Calculated properties

Within MACE-MPA-0 (machine-learned potential), tetragonal VAg₆In [#123] (remark: not the ground state) is found to have a single-crystal elastic constant C44 of 35.13 GPa, a Poisson's ratio (Voigt–Reuss–Hill average) of 0.365, a vL (polycrystal) of 3.294 km s⁻¹, an isotropic aggregate VS of 1.518 km s⁻¹ and a Debye temperature (elastic) of 193.4 K.
Within PET-OMat-S (machine-learned potential), trigonal Hg₆S₂SeTe₃ [#156] is found to have a single-crystal elastic constant C44 of 11.28 GPa, a Poisson's ratio (Voigt–Reuss–Hill average) of 0.344, a vL (polycrystal) of 2.747 km s⁻¹, an isotropic aggregate VS of 1.339 km s⁻¹ and a Debye temperature (elastic) of 140.3 K.
Within PET-MAD-S 1.6 (machine-learned potential), BaCdNH [P63mc] is found to have a single-crystal elastic constant C44 of 32.39 GPa, a Poisson's ratio (Voigt–Reuss–Hill average) of 0.262, a vL (polycrystal) of 3.950 km s⁻¹, an isotropic aggregate VS of 2.243 km s⁻¹ and a Debye temperature (elastic) of 279.3 K.
Within DFT (r2SCAN), trigonal Cr₄Zn₂CN [#164] (remark: doubtful: the cells may be in different spin or electronic states, so their differences needn't come from the stated change) is found to have a single-crystal elastic constant C44 of 123.4 GPa.
Within SevenNet-l3i5 (machine-learned potential), hexagonal SrPtZn₄ [#187] is found to have a single-crystal elastic constant C44 of 26.31 GPa, a Poisson's ratio (Voigt–Reuss–Hill average) of 0.372, a vL (polycrystal) of 3.438 km s⁻¹, an isotropic aggregate VS of 1.553 km s⁻¹ and a Debye temperature (elastic) of 194.8 K.
Within SevenNet-l3i5 (machine-learned potential), tetragonal Na₄TaNb₃N₈ [#81] is found to have a single-crystal elastic constant C44 of 38.67 GPa, a Poisson's ratio (Voigt–Reuss–Hill average) of 0.306, a vL (polycrystal) of 5.083 km s⁻¹, an isotropic aggregate VS of 2.688 km s⁻¹ and a Debye temperature (elastic) of 353.2 K.
Within PET-OMat-S (machine-learned potential), tetragonal V₅CuCo₄ [#123] is found to have a single-crystal elastic constant C44 of 110.2 GPa, a Poisson's ratio (Voigt–Reuss–Hill average) of 0.342, a vL (polycrystal) of 6.051 km s⁻¹, an isotropic aggregate VS of 2.964 km s⁻¹ and a Debye temperature (elastic) of 434.3 K.
Within SevenNet-l3i5 (machine-learned potential), hexagonal AgCuFe₂O₄ [#187] is found to have a single-crystal elastic constant C44 of 19.40 GPa, a Poisson's ratio (Voigt–Reuss–Hill average) of 0.365, a vL (polycrystal) of 5.655 km s⁻¹, an isotropic aggregate VS of 2.607 km s⁻¹ and a Debye temperature (elastic) of 378.2 K.
Within SevenNet-l3i5 (machine-learned potential), tetragonal BaSr₄Y₄ [#139] is found to have a single-crystal elastic constant C44 of 10.69 GPa, a Poisson's ratio (Voigt–Reuss–Hill average) of 0.362, a vL (polycrystal) of 2.800 km s⁻¹, an isotropic aggregate VS of 1.301 km s⁻¹ and a Debye temperature (elastic) of 125.0 K.
hexagonal Sc₂PSb [#194] was studied in PET-OMat-S (machine-learned potential), where its single-crystal elastic constant C44 equals 67.31 GPa, its Poisson's ratio (Voigt–Reuss–Hill average) equals 0.270, its vL (polycrystal) equals 5.392 km s⁻¹, its isotropic aggregate VS equals 3.025 km s⁻¹ and its Debye temperature (elastic) equals 358.1 K.
rhombohedral In₇P₅Sb₂ [#160] was studied in SevenNet-0 (machine-learned potential), where its single-crystal elastic constant C44 equals 11.52 GPa, its Poisson's ratio (Voigt–Reuss–Hill average) equals 0.340, its Vickers hardness (empirical model) equals 2.360 GPa, its vL (polycrystal) equals 3.627 km s⁻¹, its isotropic aggregate VS equals 1.786 km s⁻¹ and its Debye temperature (elastic) equals 194.1 K.
tetragonal NiLi₈ [#139] was studied in PET-OMat-S (machine-learned potential), where its single-crystal elastic constant C44 equals 12.12 GPa, its Poisson's ratio (Voigt–Reuss–Hill average) equals 0.310, its vL (polycrystal) equals 4.860 km s⁻¹, its isotropic aggregate VS equals 2.550 km s⁻¹ and its Debye temperature (elastic) equals 331.7 K.
rhombohedral Cu₃S₂Se [#160] was studied in PET-OMat-S (machine-learned potential), where its single-crystal elastic constant C44 equals 13.42 GPa, its Poisson's ratio (Voigt–Reuss–Hill average) equals 0.425, its vL (polycrystal) equals 4.370 km s⁻¹, its isotropic aggregate VS equals 1.580 km s⁻¹ and its Debye temperature (elastic) equals 201.8 K.
tetragonal Mg₃WPt₁₂ [#123] was studied in SevenNet-l3i5 (machine-learned potential), where its single-crystal elastic constant C44 equals 88.33 GPa, its Poisson's ratio (Voigt–Reuss–Hill average) equals 0.350, its vL (polycrystal) equals 4.216 km s⁻¹, its isotropic aggregate VS equals 2.026 km s⁻¹ and its Debye temperature (elastic) equals 271.4 K.
Within PET-OMat-S (machine-learned potential), tetragonal Ga₂SnTe [#122] is found to have a single-crystal elastic constant C44 of 24.19 GPa, a Poisson's ratio (Voigt–Reuss–Hill average) of 0.271, a vL (polycrystal) of 3.453 km s⁻¹, an isotropic aggregate VS of 1.936 km s⁻¹ and a Debye temperature (elastic) of 203.3 K.
Within PET-OMat-S (machine-learned potential), rhombohedral Fe₆InSi [#166] is found to have a single-crystal elastic constant C44 of 46.12 GPa, a Poisson's ratio (Voigt–Reuss–Hill average) of 0.329, a vL (polycrystal) of 4.906 km s⁻¹, an isotropic aggregate VS of 2.478 km s⁻¹ and a Debye temperature (elastic) of 358.8 K.
tetragonal Mg₄SnO₅ [#79] was studied in MACE-MPA-0 (machine-learned potential), where its single-crystal elastic constant C44 equals 56.72 GPa, its Poisson's ratio (Voigt–Reuss–Hill average) equals 0.271, its vL (polycrystal) equals 6.315 km s⁻¹, its isotropic aggregate VS equals 3.540 km s⁻¹ and its Debye temperature (elastic) equals 513.9 K.
Within PET-OMat-S (machine-learned potential), hexagonal MgPd₃ [#194] is found to have a single-crystal elastic constant C44 of 27.44 GPa, a Poisson's ratio (Voigt–Reuss–Hill average) of 0.396, a vL (polycrystal) of 4.260 km s⁻¹, an isotropic aggregate VS of 1.767 km s⁻¹ and a Debye temperature (elastic) of 237.9 K.
Within MACE-MPA-0 (machine-learned potential), tetragonal Hf₄Ru₅Zn [#123] is found to have a single-crystal elastic constant C44 of 80.24 GPa, a Poisson's ratio (Voigt–Reuss–Hill average) of 0.294, a vL (polycrystal) of 4.983 km s⁻¹, an isotropic aggregate VS of 2.693 km s⁻¹ and a Debye temperature (elastic) of 352.1 K.
Within PET-OMAD-S+D3(BJ) (machine-learned potential), HgMg2S2Se [R3m] is found to have a single-crystal elastic constant C44 of 14.23 GPa, a Poisson's ratio (Voigt–Reuss–Hill average) of 0.383, a vL (polycrystal) of 4.072 km s⁻¹, an isotropic aggregate VS of 1.773 km s⁻¹ and a Debye temperature (elastic) of 207.3 K.
Within MACE-MPA-0 (machine-learned potential), hexagonal Sc₃Pd₂GaSn₃ [#174] is found to have a single-crystal elastic constant C44 of 44.46 GPa, a Poisson's ratio (Voigt–Reuss–Hill average) of 0.321, a vL (polycrystal) of 4.404 km s⁻¹, an isotropic aggregate VS of 2.262 km s⁻¹ and a Debye temperature (elastic) of 276.3 K.
Within PET-OMAD-S (machine-learned potential), tetragonal Pd₄Ge [#125] is found to have a single-crystal elastic constant C44 of 32.59 GPa, a Poisson's ratio (Voigt–Reuss–Hill average) of 0.402, a vL (polycrystal) of 4.467 km s⁻¹, an isotropic aggregate VS of 1.810 km s⁻¹ and a Debye temperature (elastic) of 246.0 K.
rhombohedral Au₃NbSe₃Te [#160] was studied in PET-OMat-S+D3(BJ) (machine-learned potential), where its single-crystal elastic constant C44 equals 19.14 GPa, its Poisson's ratio (Voigt–Reuss–Hill average) equals 0.259, its vL (polycrystal) equals 2.618 km s⁻¹, its isotropic aggregate VS equals 1.494 km s⁻¹ and its Debye temperature (elastic) equals 163.9 K.
Within PET-OMat-S (machine-learned potential), hexagonal Ni₆ZnIn [#187] is found to have a single-crystal elastic constant C44 of 51.16 GPa, a Poisson's ratio (Voigt–Reuss–Hill average) of 0.343, a vL (polycrystal) of 5.150 km s⁻¹, an isotropic aggregate VS of 2.521 km s⁻¹ and a Debye temperature (elastic) of 365.9 K.